Simulation summary

Calculations on SnO (space group Pmn21) (-1% biaxial strain in the (001) plane) with HSE yield a calculated smallest direct gap of 2.651 eV. When unstrained SnO (P4/nmm) is measured, the smallest direct gap is 2.5 eV.